DFT results

Fe at the Ru position in Heusler TiAlRu₂ in No. 225 (on 1 of 16 sublattice sites) was studied in GGA-PBEsol (remark: doubtful: the average over energy may be far from the value at the Fermi level itself, and can even change the other way), where its average DOS within approximately ±0.4 eV of the Fermi level equals 0.721 states/eV per atom.
Within HSE06@PBE, rhombohedral ordered Mg₀.₅Cd₀.₅S(112̄0) surface in No. 160 (6.1-Å-thick slab) is found to have a calculated E_gap of 3.36 eV.
Within GGA-PBE, the neutral Fe vacancy in marcasite-type FeSe₂ (24-atom host supercell, Se-rich regime) (remark: doubtful) is found to have a defect formation enthalpy ΔH_f of 0.72 eV.
rhombohedral Ru₄Co₃ in No. 166 was studied in SevenNet-l3i5 (machine-learned potential), where its bulk modulus B_0 equals 258 GPa.
The (110) surface of TiSiGe in F222 (8.5 Å film) was studied in PET-OMat-S (machine-learned potential), where its specific surface energy equals 1.81 J/m^2.
A sheet of CeLaTe6 in Amm2 (2 layers) was studied in r²SCAN, where its net magnetization equals 0.09 μB/atom.
Within GGA-PBE, a neutral N vacancy (site 1 of 8) in SnGe3Si2N8 in Pm (28-atom cell) (remark: doubtful) is found to have a total spin moment m_s of the cell of 0.255 Bohr magnetons and a largest on-site spin moment of 0.084 Bohr magnetons.
A two-dimensional structure of monoclinic Bi₂InSbTe₃Se₃ in No. 8 (2-layer stack) was studied in PET-OMat-S+D3(BJ) (machine-learned potential), where its cleaving energy equals 0.40 J/m^2.
orthorhombic PtNiGeSi in No. 26 was studied in MACE-MPA-0 (machine-learned potential), where its mean atomic volume equals 14.5 Å^3/atom.
hexagonal ThFePb in No. 189 was studied in SevenNet-0 (machine-learned potential), where its frequency of the highest optical mode at Γ in the computed cell equals 189.6 cm⁻¹.
A (001) film of Ta (about 13 Å thick) was studied in GGA-PBEsol, where its work function Φ equals 3.92 eV.
cubic ordered AlAs₀.₂₅P₀.₇₅ in No. 215 was studied in GGA-PBE, where its hole effective mass (harmonic mean over directions) equals 0.313 m_0, its G_VRH equals 45.24 GPa, its polycrystalline Young's modulus (Hill) equals 113.9 GPa, its frequency of the highest optical mode at Γ in the computed cell equals 414.5 cm⁻¹, its ΔE_mix vs. F4̄3m AlAs and F4̄3m AlP equals 6.193 meV per atom and its Poisson's ratio ν_H in the Hill approximation equals 0.259.
Within r²SCAN, the (001) surface of Sc2AlN3 in C2/m (11.8 Å film) is found to have an ionization energy of 3.69 eV.
Within GGA-PBE, monoclinic Mg₅CdO₆ in No. 12 is found to have a mean atomic volume of 10.3 Å^3/atom.
Within HSE06@PBE, a two-dimensional structure of o-SiP₂ in No. 55 (number of layers: 1) is found to have an electron affinity of 3.81 eV.
Within MACE-MPA-0 (machine-learned potential), FeNiZnSn in P4mm (remark: doubtful: it relaxed to a cell whose proportions differ from the given one's by over 8%) is found to have a formation energy per atom of 0.07 eV atom⁻¹.
Within GGA-PBE, HfZrGe2O8 in I-4 (remark: doubtful) is found to have a hole effective mass (harmonic mean over directions) of 1.473 m_0.
The neutral N vacancy (next to 1 Ga and 3 In) in trigonal In₃AlGa₂N₆ in No. 157 (36-site supercell, all Δμ = 0 relative to the elemental phases) was studied in DFT-LDA, where its defect formation enthalpy ΔH_f equals 1.93 eV.
A (100) thin film of MgFeF₄ (film thickness ca. 10 Å, Miller indices {110} in the underlying tetragonal lattice, Br substitution at the outermost F positions) was studied in GGA-PBEsol, where its average DOS within approximately ±0.2 eV of the Fermi level equals 0.577 states/eV per atom, its spin polarisation near the Fermi level equals -88.69 % and its largest on-site spin moment equals 3.366 Bohr magnetons.
Within PBEsol+D3(BJ), Ba at the Sr position in orthorhombic SrH₄O₃ in No. 26 (on 1 of 4 sublattice sites) (remark: doubtful: it includes the strain energy of another functional's geometry) is found to have a substitution energy of 0.33 eV.
ε-Cu₃Sn(100) surface in No. 59 (4.3-Å-thick slab) was studied in PBEsol+D3(BJ) (remark: doubtful: it includes the strain energy of another functional's geometry), where its specific surface energy equals 1.80 J/m^2.
A two-dimensional structure of hexagonal In₂SbI in No. 186 (3-layer stack) was studied in PBE+D3(BJ) (remark: doubtful), where its ionization energy equals 4.13 eV.
Ti at the vanadium position in hexagonal VB₂ (on 1 of 8 sublattice sites) was studied in DFT-LDA (remark: doubtful: it includes the strain energy of another functional's geometry), where its substitution energy equals -1.01 eV.
Within MACE-MPA-0+D3(BJ) (machine-learned potential), a sheet of Ge2CO2 in I-4m2 (1 layer) is found to have a cleaving energy of 0.77 J/m^2.